{"compound": "metal–ferroelectric–metal stack (P4mm KNbO₃ (001) film, NiAl (001) electrodes with Ni termination, short-circuited)", "system": "17 cation planes thick, ending in NbO2, CsCl-type NiAl strained to fit the film, abrupt single-domain model, at the interface that the polarization points toward", "method": "r²SCAN+rVV10", "remark": "not checked against measurements", "number of contacts per unit area between film Nb and electrode Al atoms [per nm²]": 6.3, "minimum distance between Nb in the film and Al in the electrode [Å]": 3.23, "average Nb–Al contact length (Nb in the film, Al in the electrode) [Å]": 3.23}